Within LDA, cooperite (platinum(II) sulfide) (-1.5% (001) biaxial strain) is found to have a lowest q = 0 optical phonon frequency ν_opt (minus sign if imaginary) of 102.0 cm-1.
Al5As2Sb3 (R-3m) (+2% uniaxial strain along [0001]) was studied in r²SCAN, where its unit cell dimension a equals 3.822 angstrom, its unit-cell edge length c equals 50.95 angstrom, its ρ_calc equals 5.022 g/cm³, its mean NN distance equals 2.728 angstrom, its shortest bond length from Al to its first coordination sphere equals 2.645 angstrom and its largest Al–ligand distance in the first coordination shell equals 2.918 angstrom.
trigonal Pt2ZrSSe5 (P3m1, #156) was studied in r2SCAN-L (remark: doubtful: it includes the strain energy of another functional's geometry), where its formation enthalpy equals -0.76 eV atom⁻¹.
Within r²SCAN, orthorhombic Bi8PdZnRh2 (Fmmm, #69) is found to have a calculated bandgap of 0.00 eV.